[r2SCAN meta-GGA] Mo₂AsP (Pmm2), superlattice with 1/1 periodicity: mean As–neighbor distance (6 nearest neighbors) = 2.548 Å
[r2SCAN meta-GGA] Ta₂AsP (Pmm2), superlattice with 4/4 periodicity: mean As–neighbor distance (6 nearest neighbors) = 2.600 Å